Calculated properties

low-cristobalite SiO$_{2}$(101) (single-silanol coverage: 4.9 nm⁻²), band of the bend of OH bonded to Si (mixed with the Si-O stretch of OH bonded to Si; motion of the slab's own bonds; one mode per cell) at the reacting site after the step O-HfCl3* + H → O-HfCl2* + HCl (earlier: HfCl4 binds at O-H and loses Cl as HCl), in-plane cell area of 1.6 nm² by DFT-PBEsol (remark: not checked against measurements; the product may have lower forms) → infrared intensity per cell for polarization perpendicular to the surface 7.1 km/mol
β-Si$_{3}$N$_{4}$(0001) functionalized with NH$_{2}$ at 6.0/nm² and NH at 6.0/nm², band of the Hf-N stretch of NH2 bonded to Hf (mixed with the motion of the slab's own bonds; the higher in wavenumber of 2 such; one mode per cell) at the reacting site before the step N-HfCl(NH2)2* + NH3 → N-Hf(NH2)3* + HCl (earlier: HfCl4 binds at N-H and loses Cl as HCl, then NH3 replaces the grafted group's Cl with NH2, releasing HCl (twice)), in-plane cell area of 1.5 nm² by rev-vdW-DF2 (remark: not checked against measurements; less sure, as it couples to atoms that were held) → infrared intensity per cell for polarization perpendicular to the surface 14 km/mol
H-saturated Si(100)-2×1 (two H per dimer, one on each Si), band of the bend of CH bonded to two C and Ru (mixed with the C-C stretch of CH bonded to two C and Ru; the highest in wavenumber of 6 such; 2 modes per cell) at the reacting site after the step Si-H* + RuCp2 → Si-Ru(C5H5)* + CpH, in-plane cell area of 1.2 nm² by rev-vdW-DF2 (remark: not checked against measurements; the product may have lower forms) → infrared intensity per cell for polarization perpendicular to the surface 0.1 km/mol
OH-terminated amorphous InGaZnO$_{4}$ (6.9 OH nm⁻²), band of the antisymmetric C-H stretch of CH3 bonded to N (the higher in wavenumber of 2 such; 2 modes per cell) at the reacting site before the step O-H* + O-SiMe2(NMe2)* → (O)2SiMe2* + HNMe2 (earlier: SiMe2(NMe2)2 binds at O-H and loses NMe2 as HNMe2), in-plane cell area of 1.2 nm² by DFT-PBEsol (remark: not checked against measurements; one small patch, and a learned potential made the glass) → infrared intensity per cell for polarization perpendicular to the surface 1.2 km/mol